Calculated properties

Q: What does r2SCAN+rVV10 give for Ti-doped polar orthorhombic ZrO₂ (Pca2₁) with Ti on 6.25% of cation sites (Zr₃₀Ti₂O₆₄ SQS (one configuration), (001) film strained biaxially by -3%, collective polarization reversal, anions crossing the cation planes, Pbcm-mediated)?
A: The average volume per cation in the transition-state structure is 32.18 Å3 and the theoretical E_g (at the transition state) is 3.53 eV.

Q: What does r2SCAN+rVV10 give for layered hexagonal (held flat) GaN with Sc on 33.3% of the cation sites (clamped to the wurtzite phase's (0001) plane at -3% biaxial strain, one quasi-random Ga32Sc16N48 cell)?
A: The cell volume per cation is 24.87 Å3, the axial ratio is 1.752 and the mean of the two in-plane normal stresses (positive in tension) is -15.9 GPa.

Q: What does r2SCAN+rVV10 give for Sn-doped polar orthorhombic HfO₂ (Pca2₁) with Sn on 25% of cation sites (no applied stress, Hf₂₄Sn₈O₆₄ quasirandom supercell (one configuration), homogeneous reversal via polar-spacer layer interchange)?
A: The average volume per cation in the transition-state structure is 34.57 Å3 and the theoretical E_g (at the transition state) is 4.20 eV.

Q: What does r2SCAN+rVV10 give for the tetragonal (P42/nmc) phase of Hf₀.₅Zr₀.₅O₂ doped with Sr on 3.12% of cation sites, with 1.56% of the O sites vacant for charge compensation (in-plane cell vectors of the polar phase's (111) plane scaled by +2% biaxial strain, own orientation of lowest energy, one special quasi-random Zr₁₆Hf₁₅SrO₆₃ cell) (remark: the tetragonal cell is distorted, and is tetragonal only on average)?
A: The cell volume per cation is 34.06 Å3 and the mean of the two in-plane normal stresses (positive in tension) is 2.8 GPa.

Task: estimate the r2SCAN+rVV10 result for polar orthorhombic (Pca21) Hf0.5Zr0.5O2 with Y on 6.25% of the cation sites and compensating vacancies on 1.56% of the O sites ((111) film at -3% biaxial strain, one quasi-random Hf15Zr15Y2O63 cell, uniform polarization reversal with oxygen crossing the cation planes, through Pbcm).
Answer: average volume per cation in the transition-state structure 32.18 Å3 and theoretical E_g (at the transition state) 3.69 eV

Task: estimate the r2SCAN+rVV10 result for the tetragonal (P42/nmc) phase of ZrO₂ doped with Gd on 12.5% of cation sites, with 3.12% of the O sites vacant for charge compensation (in-plane cell vectors of the polar phase's (001) plane scaled by 0% biaxial strain, own orientation of lowest energy, one special quasi-random Zr₂₈Gd₄O₆₂ cell) (remark: the tetragonal cell is distorted, and is tetragonal only on average).
Answer: cell volume per cation 34.71 Å3 and mean of the two in-plane normal stresses (positive in tension) 2.2 GPa

Task: estimate the r2SCAN+rVV10 result for zinc and molybdenum co-doped AlN, rocksalt phase, at 12.5% and 4.17% of the cation sites, respectively (cell and ions relaxed to zero stress, single Al₄₀Zn₆Mo₂N₄₈ SQS cell).
Answer: cell volume per cation 17.13 Å3

Q: What does r2SCAN+rVV10 give for charge-compensated wurtzite Ga₀.₇₅Sc₀.₂₅N with 2.08% of the cation sites and 2.08% of the N sites vacant (stress-free, single Ga₃₅Sc₁₂N₄₇ special quasirandom structure, collective polarization reversal through the hexagonal-BN-like intermediate)?
A: The average volume per cation in the transition-state structure is 23.14 Å3, the c/a ratio at the saddle point is 1.342 and the theoretical E_g (at the transition state) is 1.06 eV.

Q: What does r2SCAN+rVV10 give for aluminum-doped wurtzite ZnO (8.33% of the cation sites) with 4.17% compensating cation vacancies (cell and ions relaxed to zero stress, single Zn₄₂Al₄O₄₈ SQS cell)?
A: The cell volume per cation is 23.05 Å3, the axial ratio is 1.602 and the mean wurtzite u value is 0.3813.

Q: What does r2SCAN+rVV10 give for antipolar orthorhombic (Pbca) HfO2 with Ba on 3.12% of the cation sites and compensating vacancies on 1.56% of the O sites (clamped to the polar phase's (001) plane at +1% biaxial strain, in its own lowest orientation, one quasi-random Hf31BaO63 cell)?
A: The cell volume per cation is 33.44 Å3 and the mean of the two in-plane normal stresses (positive in tension) is 2.1 GPa.

Task: estimate the r2SCAN+rVV10 result for w-AlN:Sc with Sc at 16.7% of cation sites ((0001) film, +3% biaxial strain, Al₄₀Sc₈N₄₈ SQS cell, homogeneous polarization switching via the h-BN-like structure).
Answer: average volume per cation in the transition-state structure 20.02 Å3, c/a ratio at the saddle point 1.316 and theoretical E_g (at the transition state) 2.42 eV

Task: estimate the r2SCAN+rVV10 result for polar o-HfO₂ with 3.12% of the cations replaced by Mg and 1.56% of the O sites left vacant as compensation (in-plane cell vectors of the polar phase's (111) plane scaled by -1% biaxial strain, own orientation of lowest energy, one special quasi-random Hf₃₁MgO₆₃ cell).
Answer: cell volume per cation 32.76 Å3 and mean of the two in-plane normal stresses (positive in tension) -3.7 GPa

Q: What does r2SCAN+rVV10 give for ferroelectric orthorhombic (Pca2_1) Hf₀.₇₅Zr₀.₂₅O₂ with 3.12% uncompensated oxygen vacancies (per O site) (cell and ions relaxed to zero stress, single Hf₂₄Zr₈O₆₂ SQS cell)?
A: The cell volume per cation is 33.17 Å3 and the mean anion polar displacement (fluorite reference) is 0.300 Å.

Q: What does r2SCAN+rVV10 give for layered hexagonal GaN alloyed with Zn and Ti (8.33% and 8.33% of the cation sublattice, respectively), flat layers imposed (cell and ions relaxed to zero stress, single Ga₄₀Zn₄Ti₄N₄₈ SQS cell)?
A: The cell volume per cation is 22.28 Å3 and the axial ratio is 1.406.

Task: estimate the r2SCAN+rVV10 result for B3 (zinc blende) Al₀.₆₇Sc₀.₃₃N substitutionally doped with 8.33 cation% Be and 8.33 anion% O (cell and ions relaxed to zero stress, single Al₂₈Sc₁₆Be₄N₄₄O₄ SQS cell).
Answer: cell volume per cation 22.89 Å3

Task: estimate the r2SCAN+rVV10 result for Pca2₁ Hf₀.₅Zr₀.₅O₂ with Ga on 12.5% and Ta on 12.5% of the cation sites (cell and ions relaxed to zero stress, single Hf₁₂Zr₁₂Ga₄Ta₄O₆₄ SQS cell).
Answer: cell volume per cation 32.95 Å3 and mean anion polar displacement (fluorite reference) 0.233 Å

Task: estimate the r2SCAN+rVV10 result for monoclinic P21/c ZrO₂ co-doped with La (6.25%) and Ta (6.25%) on the cation sublattice (in-plane cell vectors of the polar phase's (001) plane scaled by -2% biaxial strain, own orientation of lowest energy, one special quasi-random Zr₂₈La₂Ta₂O₆₄ cell).
Answer: cell volume per cation 34.49 Å3 and mean of the two in-plane normal stresses (positive in tension) -9.3 GPa

Q: What does r2SCAN+rVV10 give for cubic rocksalt (B1) AlN with 8.33% gadolinium substitution on the cation sublattice (cell and ions relaxed to zero stress, single Al₄₄Gd₄N₄₈ SQS cell)?
A: The cell volume per cation is 17.84 Å3.

Task: estimate the r2SCAN+rVV10 result for polar o-ZrO₂ with 12.5% of the cations replaced by Lu and 3.12% of the O sites left vacant as compensation (cell and ions relaxed to zero stress, single Zr₂₈Lu₄O₆₂ SQS cell).
Answer: cell volume per cation 34.30 Å3 and mean anion polar displacement (fluorite reference) 0.225 Å

Q: What does r2SCAN+rVV10 give for polar orthorhombic (Pca21) Hf0.5Zr0.5O2 with La on 12.5% of the cation sites, Ge on 6.25% of the cation sites and compensating vacancies on 3.12% of the O sites (stress-free, one quasi-random Hf13Zr13La4Ge2O62 cell, uniform polarization reversal with oxygen crossing the cation planes, through Pbcm) (remark: includes an atom's hop to another site)?
A: The average volume per cation in the transition-state structure is 34.25 Å3 and the theoretical E_g (at the transition state) is 3.45 eV.

Q: What does r2SCAN+rVV10 give for polar orthorhombic (Pca21) HfO2 with La on 6.25% of the cation sites and compensating vacancies on 1.56% of the O sites ((001) film at -1% biaxial strain, one quasi-random Hf30La2O63 cell)?
A: The cell volume per cation is 33.33 Å3, the mean anion polar displacement (fluorite reference) is 0.285 Å and the mean of the two in-plane normal stresses (positive in tension) is -4.5 GPa.

Task: estimate the r2SCAN+rVV10 result for wurtzite GaN with Yb on 4.17% of the cation sites (stress-free, one quasi-random Ga46Yb2N48 cell, uniform polarization reversal through the layered hexagonal structure) (remark: 4f levels left out).
Answer: average volume per cation in the transition-state structure 22.54 Å3, c/a ratio at the saddle point 1.411 and theoretical E_g (at the transition state) 1.84 eV

Task: estimate the r2SCAN+rVV10 result for the tetragonal (P42/nmc) phase of ZrO₂ doped with Yb on 6.25% of cation sites, with 1.56% of the O sites vacant for charge compensation (cell and ions relaxed to zero stress, single Zr₃₀Yb₂O₆₃ SQS cell).
Answer: cell volume per cation 33.61 Å3

Task: estimate the r2SCAN+rVV10 result for w-AlN:Lu with Lu at 8.33% of cation sites ((0001) film, +3% epitaxial strain, one Al₄₄Lu₄N₄₈ SQS supercell).
Answer: cell volume per cation 22.40 Å3, axial ratio 1.506, mean wurtzite u value 0.3946 and mean of the two in-plane normal stresses (positive in tension) 11.3 GPa